Computed values

Task: estimate the GGA-PBEsol result for the (111) surface of cubic CaCd3 in Pm-3m (10.5 Å film).
Answer: computed energy gap 0.00 eV

Q: What does r²SCAN give for WC-type niobium nitride in P-6m2?
A: The DOS near EF (about ±0.2 eV) is 0.084 states/eV per atom.

Task: estimate the r2SCAN+rVV10 result for the (100) surface of orthorhombic TiNiGe2 in Pmn21 (7.7 Å film).
Answer: workfunction 4.48 eV

Task: estimate the GGA-PBE result for the (11-20) surface of rhombohedral BaPbSSe in R3m (4.5 Å film).
Answer: ionization energy 4.33 eV